First-principles data

r²SCAN+rVV10 run on otherwise bare amorphous InGaZnO₄ slab carrying 7.7 adsorbed HBr per nm², lateral cell area of 1.16 nm² (remark: a rebuilt layer, which a real surface needn't reach; from a provisional projection; one patch of a glass that a learned potential made) finished: mean ICOHP of the intact back bonds to Ga, In, Zn before the modification (surface O bonded to 1 H of the added atoms) = -4.34 eV